K₂HgSiSSe₃ in Cm | PBEsol | strong-absorption onset (α = 10 μm⁻¹) 2.100 eV | optical reflectance for 589 nm light 29.03 % | refractive index at a wavelength of 589 nm 3.260 | absorption index k at 589 nm 0.478 | refractive index at a wavelength of 193 nm 2.211 | absorption index k at 193 nm 1.749
FeIr4In3 in P4/mmm, +2.4% biaxial strain in the (001) plane, other dimensions held | r²SCAN | density of states N(E) averaged over approximately EF ± 0.2 eV 0.370 states/eV per atom | degree of spin polarisation around EF -30.29 % | largest single-site spin moment (m_max) 3.563 Bohr magnetons | orbital part of the moment on the most strongly magnetic element 0.103 Bohr magnetons | energy relative to the unstrained structure 23.30 meV atom⁻¹ | average in-plane stress (σxx + σyy)/2 (tensile > 0) 9.029 GPa